Simulation summary

At the HSE06 ΔSCF on r2SCAN+rVV10 geometries level, a Sn atom (in ClHOSn; bonded to O and Cl, and to 2 O of the surface) of the adsorbed product of the step O-SnCl3* + H2O → O-SnCl2(OH)* + HCl (earlier: SnCl4 binds at O-H and loses Cl as HCl) on hydroxylated wurtzite ZnO(0001) surface with 5.6 OH per nm² in bridge sites (surface concentration Γ = 0.92 nm⁻²) (remark: its lab check passed, but had no case like this; the slab has an unscreened polarization field; the slab's own field lowers the top's lines by roughly 0.2 eV against the substrate's; its calibration, in a metal, may not carry over; the product may have lower forms; less sure, as electrons probably drifted into a level that the hole pulls down) shows a core-level Sn 3d5/2 binding energy (from the vacuum level of the adsorbate-free surface, calibrated to one measured line) of 490.15 eV.
According to RPBE ΔSCF on r2SCAN+rVV10 geometries, a Sn atom (bonded to 4 N) of intact adsorbed Sn(NMe2)4 on clean TiN(100) (surface concentration Γ = 0.86 nm⁻²) (remark: its lab check passed, but had no case like this; its calibration, in a metal, may not carry over; at best metastable, as a reacted form is lower) has a core-level Sn 3d5/2 binding energy (from the Fermi level, calibrated to one measured line) of 486.75 eV.
At the HSE06 ΔSCF on r2SCAN+rVV10 geometries level, a surface Sn atom (bonded to 5 O, and to O of the adsorbate; 2.0 Å below the adsorbate-free surface's top heavy atom) beside the adsorbed product of the step OH* + MeSO3H → O3SMe* + H2O on hydroxylated rutile SnO2(110), with 4.7 terminal OH and 4.7 bridging OH per nm² (coverage 0.78 per nm²) (remark: its lab check passed, but had no case like this; its calibration, in a metal, may not carry over; the product may have lower forms) shows a core-level Sn 3d5/2 binding energy (from the vacuum level of the adsorbate-free surface, calibrated to one measured line) of 492.63 eV.
At the PBEsol ΔSCF on r2SCAN+rVV10 geometries level, a Sn atom (in C6H18N3Sn; bonded to 3 N, and to 2 Cu of the surface) of reacted Sn(NMe2)4 (split into C6H18N3Sn (on Cu) and C2H6N (on Cu)) on pristine copper (100) substrate (surface concentration Γ = 0.99 nm⁻²) (remark: its lab check passed, but had no case like this; its calibration, in a metal, may not carry over; other products may be lower) shows a core-level Sn 3d5/2 binding energy (from the Fermi level, calibrated to one measured line) of 485.32 eV.